Simulation summary

[r2SCAN] 54R-ZnS in R3m, sulfur–zinc anti-site defect pair, charge: 0: antisite pair formation energy (nearby sites) = 7.08 eV
[r2SCAN] Cu5Si in P-62m, (10-10) surface, ending in CuSi over 2 Cu and, on the other side, ending in 2 Cu over 2 Cu: average surface energy = 1.58 J m-2, mean direction-averaged surface stress (tensile positive) = 1.7 N/m